According to harmonic transition-state theory on RPBE//rev-vdW-DF2, the reaction SiCl<sub>4</sub>* → SiCl<sub>3</sub>* + Cl* on Ru/Si-terminated CsCl-type RuSi(110) precovered with 6.2 Cl per nm² (0.97 nm² cell) (remark: the search may have missed a lower arrangement of the layer; may be too fast, as any rise to the separated fragments isn't counted; DFT didn't follow the whole path; the reactant is unbound in this method, so this means little) has a log10 of the forward rate constant in s⁻¹ (200 °C) of -19.1, a log10 of the forward rate constant in s⁻¹ (300 °C) of -13.7 and a log10 of the forward rate constant in s⁻¹ (400 °C) of -9.9.
At the hybrid DFT (HSE06) level, Os on Ga's site in zinc-blende GaAs (F-43m) (net spin 1 μB at charge 0 and 2 μB at charge -1) (remark: the spin is unsure) shows a mass-weighted displacement ΔQ between the charge states (0/-1) of 2.68 amu^½ Å and a largest displacement of an atom between the charge states (0/-1) of 0.10 Å.
At the PBEsol ΔSCF on r²SCAN+rVV10 geometries level, a Mo atom (bonded to 6 F) of intact adsorbed MoF6 on fluorinated (-111) surface of monoclinic HfO<sub>2</sub> with 18.3 F atoms per nm² (coverage 0.76 per nm²) (remark: not checked against measurements; the surface is metastable, as it has a lower form; a bond of the surface opens; less sure, as electrons probably drifted into a level that the hole pulls down; less sure for a transition metal in a compound) shows a core-level Mo 3d5/2 binding-energy shift (relative to Mo bonded to 6 F in gaseous MoF6) of -1.17 eV.
At the rev-vdW-DF2 level, CCHCO* → CCHC* + O* on Ir(100) (remark: this method missed its lab check) shows an activation barrier from the adsorbed reactant of 1.25 eV.
At the DD-RSH-CAM level, Gd on Mg's site in Mg3CdTe4 (P-43m) (an ordered alloy) (remark: this method missed its lab check) shows a lowest stable charge of -1 e.
According to r²SCAN+rVV10, Cu_3 on clean monoclinic WO<sub>3</sub>(001) (lowest heaped or upright form) has a shortest Cu-Cu distance within the cluster of 2.26 Å, a shortest distance to a surface O atom of 1.83 Å, a net Bader charge on the cluster of 0.86 e, a net Hirshfeld spin moment on the cluster of 0.0 μB and an adhesion energy against the free cluster frozen in this shape (positive if bound) of 4.65 eV.
According to PW6B95-D3(BJ)//ωB97X-D3(BJ), IrCl(CO)<sub>3</sub> + CH<sub>3</sub>CH<sub>2</sub>I → Ir(C<sub>2</sub>H<sub>5</sub>)ClI(CO)<sub>3</sub> (gas phase, oxidative addition) (remark: the same calculation in ωB97M-V missed its lab check on transition metals' reaction enthalpies) has a reaction enthalpy at 298 K of -39.8 kJ/mol.
At the RPBE//rev-vdW-DF2 level, the reaction AlH3Cl* → AlH2Cl* + H* on Al-terminated NiAl(100) (remark: this method puts whole depositions too far uphill) shows a reaction energy (each species adsorbed separately) of -0.02 eV.
According to r²SCAN+rVV10, w-ZnO with 4.17% Zr and 4.17% compensating vacancies on the cation sublattice (stress-free, one quasi-random Zn44Zr2O48 cell) has a volume per cation site of 23.46 Å³, a c/a ratio of 1.582 and a mean internal parameter u of 0.3877.
According to DFT (r2SCAN), a Ga atom (bonded to 4 O; 3.43 Å from the defect) at interstitial H (charge +1; as a hydroxyl; nearest metals Zn at 2.3 Å, Zn at 2.5 Å, Zn at 2.8 Å, Ga at 3.1 Å and Zn at 3.1 Å) in a-In–Ga–Zn–O with cation ratio In:Ga:Zn = 3:1:2 (remark: not checked against measurements; a learned potential made the glass; without the cell's charged background, about 0.2 eV higher per unit of positive charge; with the core hole its sign may differ) has an initial-state Ga 1s binding-energy shift (relative to its element's mean in the defect-free film) of -0.25 eV and an initial-state Ga 1s binding-energy shift (relative to the same atom without the defect) of -0.06 eV.
At the r²SCAN with half a core hole level, an O atom (neighbours Ga at 1.92 Å (which has 5 O), Zn at 1.94 Å (4 O), In at 2.10 Å (6 O)) in a-In–Ga–Zn–O with cation ratio In:Ga:Zn = 2:1:3 (defect-free, quenched sample 1, 1 eV broadening, energy scale calibrated to ZnO's measured peak) (remark: such values missed their lab check; a learned potential made the glass) shows an onset of the O K-edge absorption (where the cross-section reaches 0.25 Mb) of 531.61 eV, a centroid of the O K-edge absorption (over 528 to 548 eV) of 538.76 eV, a peak energy of the O K-edge absorption (1st of 3 peaks) of 534.5 eV, a peak energy of the O K-edge absorption (2nd of 3 peaks) of 540.3 eV and a peak energy of the O K-edge absorption (3rd of 3 peaks) of 543.0 eV.
According to ωB97X-D3(BJ), the gas-phase reaction Sn(NH<sub>2</sub>)Cl + NH<sub>3</sub> → Sn(NH<sub>2</sub>)<sub>2</sub> + HCl has a Sn-Cl distance (reacting bond in the first reactant) of 2.37 Å, a Sn-Cl Mayer bond order (reacting bond in the first reactant) of 0.93, a Hirshfeld charge on the Sn in the first reactant of 0.43 e, a H-N distance (reacting bond in the second reactant) of 1.01 Å and a H-N Mayer bond order (reacting bond in the second reactant) of 1.00.